Calculated properties

* Ga3Bi3TeSe5 (Cm): PBEsol shear modulus (Hill average) 30.22 GPa, Young's modulus (Hill average) 73.42 GPa, highest zone-centre vibration of the computed cell 134.0 cm⁻¹, energy of mixing from GaBiTe2 and GaBiSe2 in the R-3m structure 7.109 meV/atom, Poisson's ratio (Hill average) 0.215, longitudinal speed of sound in a polycrystal 3.379 km/s
* TiAu3In2 (P4/mmm): MACE-MPA-0 (machine-learned potential) shear modulus (Hill average) 10.44 GPa, Young's modulus (Hill average) 30.00 GPa, elastic constant C11 89.54 GPa, elastic constant C12 74.60 GPa, elastic constant C13 74.95 GPa, elastic constant C33 81.15 GPa
* BaCdO2 (P3121): MACE-MPA-0 (machine-learned potential) shear modulus (Hill average) 14.65 GPa, Young's modulus (Hill average) 40.97 GPa, elastic constant C11 94.83 GPa, elastic constant C12 70.72 GPa, elastic constant C13 47.96 GPa, elastic constant C33 86.13 GPa
* Lu2Ru3Pt (R-3m): SevenNet-0 (machine-learned potential) shear modulus (Hill average) 29.74 GPa, Young's modulus (Hill average) 84.89 GPa, elastic constant C11 242.8 GPa, elastic constant C12 179.9 GPa, elastic constant C13 160.5 GPa, elastic constant C33 267.9 GPa
* YSc6AlN8 (Cmmm): PET-MAD-S 1.6 (machine-learned potential) shear modulus (Hill average) 153.3 GPa, Young's modulus (Hill average) 363.7 GPa, Poisson's ratio (Hill average) 0.186, longitudinal speed of sound in a polycrystal 9.343 km/s, transverse speed of sound in a polycrystal 5.801 km/s, elastic Debye temperature 847.5 K
* CsK2As (Fm-3m): PBEsol shear modulus (Hill average) 8.74 GPa, Young's modulus (Hill average) 22.09 GPa, elastic constant C11 24.38 GPa, elastic constant C12 11.18 GPa, elastic constant C44 10.55 GPa
* TaMo2N (C2/m): MACE-MPA-0 (machine-learned potential) shear modulus (Hill average) 79.25 GPa, Young's modulus (Hill average) 215.4 GPa, Poisson's ratio (Hill average) 0.359, longitudinal speed of sound in a polycrystal 5.513 km/s, transverse speed of sound in a polycrystal 2.587 km/s, elastic Debye temperature 363.6 K
* HfZr3Ge2N2 (P3m1): MACE-MPA-0 (machine-learned potential) shear modulus (Hill average) 70.30 GPa, Young's modulus (Hill average) 184.3 GPa, elastic constant C11 243.8 GPa, elastic constant C12 120.5 GPa, elastic constant C13 129.2 GPa, elastic constant C33 216.1 GPa
* AgCu5 (Cmmm): EAM (force field) shear modulus (Hill average) 18.84 GPa, Young's modulus (Hill average) 53.44 GPa, Poisson's ratio (Hill average) 0.418, longitudinal speed of sound in a polycrystal 3.842 km/s, transverse speed of sound in a polycrystal 1.440 km/s, elastic Debye temperature 207.1 K
* Ca2AsCl (P4/mmm): PBEsol shear modulus (Hill average) 30.08 GPa, Young's modulus (Hill average) 73.71 GPa, elastic constant C11 75.26 GPa, elastic constant C12 33.99 GPa, elastic constant C13 11.80 GPa, elastic constant C33 142.3 GPa
* LiYPdPb (F-43m): SevenNet-0 (machine-learned potential) shear modulus (Hill average) 16.38 GPa, Young's modulus (Hill average) 45.80 GPa, elastic constant C11 83.82 GPa, elastic constant C12 70.33 GPa, elastic constant C44 29.23 GPa, Poisson's ratio (Hill average) 0.398
* Ti3Al2 (R-3m): EAM (force field) shear modulus (Hill average) 19.01 GPa, Young's modulus (Hill average) 53.06 GPa, elastic constant C11 137.6 GPa, elastic constant C12 66.34 GPa, elastic constant C13 49.00 GPa, elastic constant C33 159.1 GPa
* K2LiSb (R3m): PET-OMat-S (machine-learned potential) shear modulus (Hill average) 7.96 GPa, Young's modulus (Hill average) 18.89 GPa, elastic constant C11 33.03 GPa, elastic constant C12 9.01 GPa, elastic constant C13 4.52 GPa, elastic constant C33 8.60 GPa
* Ca2CN2Cl2 (C2/m): PBEsol shear modulus (Hill average) 23.65 GPa, Young's modulus (Hill average) 61.91 GPa, Poisson's ratio (Hill average) 0.309, longitudinal speed of sound in a polycrystal 5.801 km/s, transverse speed of sound in a polycrystal 3.051 km/s
* BeAg2SiS4 (I-4): PET-OMat-S (machine-learned potential) shear modulus (Hill average) 23.18 GPa, Young's modulus (Hill average) 62.48 GPa, elastic constant C11 97.45 GPa, elastic constant C12 59.58 GPa, elastic constant C13 55.83 GPa, elastic constant C33 81.37 GPa
* La6BiAsO12 (R-3): PBEsol shear modulus (Hill average) 38.81 GPa, Young's modulus (Hill average) 105.1 GPa, elastic constant C11 200.1 GPa, elastic constant C12 92.28 GPa, elastic constant C13 101.6 GPa, elastic constant C33 122.4 GPa
* MgHf3O4 (Pm-3m): MACE-MPA-0 (machine-learned potential) shear modulus (Hill average) 43.25 GPa, Young's modulus (Hill average) 124.2 GPa, elastic constant C11 459.4 GPa, elastic constant C12 257.8 GPa, elastic constant C44 22.52 GPa, Poisson's ratio (Hill average) 0.436
* Sr3Sc4O9 (R-3m): rigid-ion Morse (force field) shear modulus (Hill average) 67.34 GPa, Young's modulus (Hill average) 172.4 GPa, elastic constant C11 228.0 GPa, elastic constant C12 83.24 GPa, elastic constant C13 69.89 GPa, elastic constant C33 275.4 GPa
* Ca2ZnO3 (P21/m): rigid-ion Morse (force field) shear modulus (Hill average) 58.15 GPa, Young's modulus (Hill average) 151.3 GPa, Poisson's ratio (Hill average) 0.301, longitudinal speed of sound in a polycrystal 6.793 km/s, transverse speed of sound in a polycrystal 3.623 km/s, elastic Debye temperature 525.0 K
* Cs2MgTiTe4 (I-42m): PBEsol shear modulus (Hill average) 9.56 GPa, Young's modulus (Hill average) 24.37 GPa, elastic constant C11 31.97 GPa, elastic constant C12 9.55 GPa, elastic constant C13 8.16 GPa
* Mg4STe2Se (Pm): PBEsol shear modulus (Hill average) 13.81 GPa, Young's modulus (Hill average) 37.39 GPa, highest zone-centre vibration of the computed cell 326.9 cm⁻¹, energy of mixing from Mg4STe3 and Mg4SSe3 in the Amm2 structure 15.30 meV/atom, Poisson's ratio (Hill average) 0.353, longitudinal speed of sound in a polycrystal 4.252 km/s
* La2NiGaC (P4/mmm): PET-OMat-S (machine-learned potential) shear modulus (Hill average) 25.43 GPa, Young's modulus (Hill average) 68.97 GPa, elastic constant C11 131.8 GPa, elastic constant C12 43.75 GPa, elastic constant C13 40.50 GPa, elastic constant C33 221.3 GPa
* CuIn4AlSe8 (P-42m): PBEsol shear modulus (Hill average) 17.88 GPa, Young's modulus (Hill average) 45.49 GPa, elastic constant C11 47.76 GPa, elastic constant C12 25.43 GPa, elastic constant C13 26.45 GPa
* KNaCa2Cl2Br4 (Amm2): PET-OMat-S (machine-learned potential) shear modulus (Hill average) 6.21 GPa, Young's modulus (Hill average) 16.55 GPa, highest zone-centre vibration of the computed cell 221.2 cm⁻¹, energy of mixing from KCaClBr2 and NaCaClBr2 in the Cmcm structure 2.275 meV/atom, Poisson's ratio (Hill average) 0.333, longitudinal speed of sound in a polycrystal 2.930 km/s
* Ba2Ta2Se2OF2 (I4/mmm): MACE-MPA-0 (machine-learned potential) shear modulus (Hill average) 36.26 GPa, Young's modulus (Hill average) 95.04 GPa, elastic constant C11 171.3 GPa, elastic constant C12 72.17 GPa, elastic constant C13 53.31 GPa, elastic constant C33 94.13 GPa
* dicopper trioxide (Cu2O3) (Fdd2): PET-OMAD-S (machine-learned potential) shear modulus (Hill average) 47.93 GPa, Young's modulus (Hill average) 124.7 GPa, Poisson's ratio (Hill average) 0.300, longitudinal speed of sound in a polycrystal 5.303 km/s, transverse speed of sound in a polycrystal 2.833 km/s, elastic Debye temperature 441.2 K
* lanthanum oxytelluride (La2O2Te) (I4/mmm): r2SCAN shear modulus (Hill average) 35.48 GPa, Young's modulus (Hill average) 91.55 GPa, elastic constant C11 157.6 GPa, elastic constant C12 40.26 GPa, elastic constant C13 40.68 GPa
* KH4WNS4 (I-4): PET-MAD-S 1.6+D3(BJ) (machine-learned potential) shear modulus (Hill average) 4.65 GPa, Young's modulus (Hill average) 12.52 GPa, elastic constant C11 18.21 GPa, elastic constant C12 12.30 GPa, elastic constant C13 6.98 GPa, elastic constant C33 35.35 GPa
* Na2SbInTe4 (P2/m): MACE-MPA-0 (machine-learned potential) shear modulus (Hill average) 13.29 GPa, Young's modulus (Hill average) 33.91 GPa, Poisson's ratio (Hill average) 0.275, longitudinal speed of sound in a polycrystal 2.871 km/s, transverse speed of sound in a polycrystal 1.599 km/s, elastic Debye temperature 167.6 K
* CsRbKAt3 (C2/m): PET-MAD-S 1.6 (machine-learned potential) shear modulus (Hill average) 2.71 GPa, Young's modulus (Hill average) 7.25 GPa, highest zone-centre vibration of the computed cell 103.9 cm⁻¹, energy of mixing from CsK2At3 and CsRb2At3 in the P-3m1 structure 1.208 meV/atom, Poisson's ratio (Hill average) 0.336, longitudinal speed of sound in a polycrystal 1.593 km/s
* Sc2InAl3N6 (P-3m1): PET-OMAD-S+D3(BJ) (machine-learned potential) shear modulus (Hill average) 155.5 GPa, Young's modulus (Hill average) 380.8 GPa, elastic constant C11 453.2 GPa, elastic constant C12 135.7 GPa, elastic constant C13 96.46 GPa, elastic constant C33 508.2 GPa
* CsTaF3 (Pm-3m): GAM shear modulus (Hill average) 7.22 GPa, Young's modulus (Hill average) 20.92 GPa, elastic constant C11 98.62 GPa, elastic constant C12 51.77 GPa, elastic constant C44 2.35 GPa, Poisson's ratio (Hill average) 0.448